First-principles data

| formula | symmetry | functional | remark | formation energy [eV per atom] | lab value |
|---|---|---|---|---|---|
| Cs₂BaPbBr₆ | P4/mmm, tetragonal | MACE-MPA-0+D3(BJ) (machine-learned potential) | - | -1.89 | - |
| WMoO6 | C2/m | GGA-PBEsol | doubtful: it includes the strain energy of another functional's geometry | -2.01 | - |
| GePb7 | P-43m | PW91 | - | 0.26 | - |
| Fe3Co10Ni | P3m1 | SevenNet-l3i5 (machine-learned potential) | - | 0.03 | - |
| LuTaO4 | Pc | MS2 | doubtful: it includes the strain energy of another functional's geometry | -3.33 | - |
| Al₄PAs₂Sb | R3m, rhombohedral | r2SCAN+D4 | - | -0.50 | - |
| SbMnO₃ | I4mm, tetragonal | rev-vdW-DF2 | - | -1.46 | - |
| ordered Hf₀.₅Ti₀.₅Si | Cmmm, orthorhombic | LDA | doubtful: it includes the strain energy of another functional's geometry | -0.53 | - |
| Ba₃NP | Pm3̄m, cubic | MACE-MPA-0 (machine-learned potential) | - | -0.59 | - |
| TiNbAs2Cl2 | P2/m | LDA | doubtful: it includes the strain energy of another functional's geometry | -0.95 | - |
| CdSnO₂ | I4mm, tetragonal | PBEsol+D3(BJ) | - | -1.24 | - |
| Sn7C3Ge4 | R3m | revTPSS | doubtful: it includes the strain energy of another functional's geometry | 0.53 | - |
| HfSn₃O₈ | R3̄m, rhombohedral | r²SCAN | doubtful: it includes the strain energy of another functional's geometry | -2.12 | - |
| Ca₃Al | Fm3̄m, cubic | r²SCAN | - | -0.05 | - |
| MnFePt₃Ni₃ | P4̄m2, tetragonal | r2SCAN+rVV10 | doubtful: it includes the strain energy of another functional's geometry | -0.32 | - |
| Zr₃TiPt₄Si₄ | Pm, monoclinic | GGA-PBEsol | - | -1.19 | - |
| MnFe₂ | P3̄m1, trigonal | GGA-PBE | doubtful: it includes the strain energy of another functional's geometry | 0.23 | - |
| spinel Ni₃O₄ | - | GGA-PBEsol | - | -0.89 | - |
| Sr₂ZrTiO₆ | P4/mmm, tetragonal | GGA-PBEsol | - | -3.27 | - |
| WTi₃S₃Se₅ | Pm, monoclinic | r2SCAN+rVV10 | doubtful: it includes the strain energy of another functional's geometry | -1.09 | - |
| TiSn₃S₈ | R3̄m, rhombohedral | r²SCAN | doubtful: it includes the strain energy of another functional's geometry | -0.71 | - |
| YMnC | P4/nmm, tetragonal | r²SCAN | doubtful: it includes the strain energy of another functional's geometry | -0.19 | - |
| TiMoSe₂ | P3̄m1, trigonal | GGA-PBEsol | doubtful: it includes the strain energy of another functional's geometry | -0.57 | - |
| fluorite-type CuAl₂ | - | PET-MAD-S 1.6 (machine-learned potential) | - | -0.20 | CuAl2 (I4/mcm): formation enthalpy = -9.75 kcal/mol (298 K) |
| Au₂AgInSn | P6̄m2, hexagonal | MACE-MPA-0 (machine-learned potential) | - | -0.13 | - |
| CoNi2Cu2 | R3m | GGA-PBEsol | - | 0.04 | - |
| TaIrAl₂ | I4̄m2, tetragonal | GGA-PBEsol | - | -0.43 | - |
| Ta₂TiCN₂ | Amm2, orthorhombic | r2SCAN+rVV10 | doubtful: it includes the strain energy of another functional's geometry | -1.09 | - |
| B4N3Sb | Amm2 | rVV10 | - | -0.05 | - |
| Pt4In5Ga3 | P-43m | LDA | doubtful: it includes the strain energy of another functional's geometry | -0.41 | - |
| LuInAl₂O₆ | Cm, monoclinic | GGA-PBE | doubtful: it includes the strain energy of another functional's geometry | -2.69 | - |
| Cd₃SnS₄ | Pm3̄m, cubic | GGA-PBE | doubtful: it includes the strain energy of another functional's geometry | -0.47 | - |